[r2SCAN on PBEsol geometries] tantalum nitride (Fm3̄m), randomly distributed N vacancies, 12.0 defects per 100 lattice sites, i.e. 24% of the N sublattice (remark: the perfect host distorts too): DOS at E_F = 0.34 states/(eV atom)
[r2SCAN on PBEsol geometries] Al₃Hf (amorphous), structure obtained by quenching the liquid (remark: a learned potential made the glass): DOS at E_F = 0.43 states/(eV atom), energy above the I4/mmm crystal = 0.235 eV/atom
[PBEsol on rescaled r2SCAN geometries] TaP (I41md), free-standing 1.2 nm diameter [100] nanowire, 24 atoms per repeat, as Ta12P12 (remark: functionals differ widely on its moments; another spin state competes): DOS at E_F = 0.637 states/(eV atom)
[LDA on PBEsol geometries] rhodium aluminide (Pm3̄m), F randomly substituted for Rh, 2.8 defects per 100 lattice sites, i.e. 6% of the Rh sublattice (remark: many defects may have changed form on relaxing): DOS at E_F = 0.20 states/(eV atom)
[r2SCAN on PBEsol geometries] dihafnium silicide (I4/mcm), Hf randomly substituted for Si, 6.2 defects per 100 lattice sites, i.e. 19% of the Si sublattice: DOS at E_F = 0.56 states/(eV atom)
[DFT-PBEsol] nickel monosilicide (Pnma), randomly located carbon interstitial defects (C_i), 3.1 per 100 lattice sites, initial site selected by a machine-learning potential (remark: the interstitials may not be on their most stable site; many defects may have changed form on relaxing): DOS at E_F = 0.30 states/(eV atom)
[PBEsol + non-self-consistent spin-orbit coupling on rescaled r2SCAN geometries] molybdenum (Im3̄m), suspended 0.47 nm diameter [111]-oriented nanowire, 3-atom repeat unit (remark: the relaxation wasn't fully converged; functionals differ widely on its moments): DOS at E_F = 1.93 states/(eV atom)
[PBEsol on rescaled r2SCAN geometries] aluminum (Fm3̄m), free-standing (111) nanofilm (thickness 0.69 nm), 3 layers of atoms, upper face decorated with ordered hydrogen adatoms at an areal density of 7.3 nm⁻²: density of states at the Fermi energy per conductor atom = 0.477 states/(eV atom)
[RPBE on rescaled r2SCAN geometries] tungsten carbide (P6̄m2), suspended 0.65 nm diameter [101̄0]-oriented nanowire, 16 atoms per unit cell, composition W₈C₈ (remark: functionals differ widely on its moments): Fermi-level density of states D(E_F) after broadening (E_F lying in the energy gap) = 0.0094 states/(eV atom)
[PBEsol on rescaled r2SCAN geometries] Rh (Fm-3m), free-standing 1.33 nm thick (100) film, 7 atomic layers: DOS at E_F = 1.28 states/(eV atom)
[PBEsol + non-self-consistent spin-orbit coupling on rescaled r2SCAN geometries] IrAl (Pm3̄m), free-standing (110) nanofilm (thickness 1.06 nm), 5 layers of atoms, upper face decorated with ordered fluorine adatoms at an areal density of 7.9 nm⁻²: density of states at the Fermi energy per conductor atom = 0.305 states/(eV atom)
[LDA on PBEsol geometries] iridium (Fm3̄m), randomly located carbon interstitial defects (C_i), c = 5.8/100 per lattice site: DOS at E_F = 0.96 states/(eV atom)
[DFT-r2SCAN] nickel disilicide (Fm3̄m), free-standing (110) nanofilm (thickness 1.71 nm), 9 ML thick: DOS at E_F = 0.300 states/(eV atom)
[PBEsol + non-self-consistent spin-orbit coupling on rescaled r2SCAN geometries] niobium (Im3̄m), suspended 1.34 nm diameter [110]-oriented nanowire, 36-atom repeat unit (remark: functionals differ widely on its moments): DOS at E_F = 1.40 states/(eV atom)
[RPBE on rescaled r2SCAN geometries] tungsten disilicide (I4/mmm), suspended 0.95 nm diameter [110]-oriented nanowire, 24 atoms per unit cell, composition W₈Si₁₆ (remark: partly reconstructed from the ideal cut): DOS at E_F = 0.331 states/(eV atom)
[DFT-PBEsol] Al₂Lu (Fd3̄m), anti-site disordering, long-range order parameter S = 0.01, with 1 fully ordered and 0 fully disordered (remark: the lattice partly rebuilt itself on relaxing; a cell changed shape, which a film might not allow): DOS at E_F = 0.57 states/(eV atom), total energy per atom referenced to the perfect lattice = 0.267 eV/atom